DFT results

When LiAgCuPS$_{4}$ (Aem2, orthorhombic) is calculated with HSE06, the E$_{mix}$ (ref. Ag$_{2}$CuPS$_{4}$ and Li$_{2}$CuPS$_{4}$, both Aem2) is 3.128 meV atom⁻¹. When barium incorporated on the strontium sublattice in SrCuZn$_{3}$ (C2/c, monoclinic) (substituted fraction x = 1/6) is calculated with PBEsol, the ΔE$_{sub}$ is 0.26 eV. When the (001) surface of rock salt CeSb (12.5 Å thin film) is calculated with PBEsol, the net spin moment is 0.41 μ_B/atom. When the (010) surface of Sr$_{2}$Ir$_{2}$CuSi$_{3}$ (Amm2, orthorhombic) (10.5 Å thin film) is calculated with HSE06, the mean density of states in a window of roughly ±0.2 eV centred on E$_{F}$ is 0.423 states/eV per atom. We ran rev-vdW-DF2 on lutetium incorporated on the scandium sublattice (site 2 of 2) in Sc$_{6}$GeSe$_{2}$S$_{3}$ (C2/m, monoclinic) (substituted fraction x = 1/18) (remark: doubtful: it includes the strain energy of another functional's geometry) and found that its ΔE$_{sub}$ is 0.11 eV. When WTlOBr4 (P-1) is calculated with optB86b-vdW, the mean density of states in a window of roughly ±0.4 eV centred on E$_{F}$ is 0.581 states/eV per atom. We ran MACE-MPA-0 (machine-learned potential) on CuAgAu$_{2}$Ga$_{4}$O$_{8}$ (C2/m, monoclinic) and found that its formation enthalpy is -1.34 eV atom⁻¹. When a neutral vacant barium site in BaCaAu$_{2}$Sb$_{2}$ (P-3m1, trigonal) (24-atom cell, chemical potentials of the pure elements) is calculated with r2SCAN, the ΔE$_{f}$ is 3.83 eV. We ran PBEsol on the (001) surface of YZr$_{2}$Ga (Cmcm, orthorhombic) (8.3 Å thin film) and found that its work function is 3.41 eV. We ran PBEsol on iodine incorporated on the tellurium sublattice (site 2 of 6) in CsSiTe$_{3}$ (Cc, monoclinic) (substituted fraction x = 1/24) and found that its net μ$_{spin}$ per cell is 1 μB and its largest atomic spin magnetic moment is 0.197 μB. When NbV3Cr2Co2 (I4mm) is calculated with r2SCAN (remark: doubtful), the formation enthalpy is -0.04 eV atom⁻¹. We ran PBEsol on the (010) surface of CdPbAsP (Cc, monoclinic) (8.6 Å thin film) and found that its CBM depth below vacuum is 4.51 eV.